## clean (111) surface of platinum, surface Pt atom (bonded to 9 Pt, and to O of the adsorbate; 0.1 Å above the adsorbate-free surface's top heavy atom; one of 3 alike) beside reacted N2O (split into N2 (on Pt) and O (on Pt)), 0.94 nm⁻² coverage
RPBE ΔSCF on r2SCAN+rVV10 geometries results
remark: other products may be lower
core-level Pt 4f7/2 binding energy (from the Fermi level, calibrated to one measured line): 71.15 eV
core-level Pt 4f7/2 binding-energy shift (relative to the substrate's own line): 0.09 eV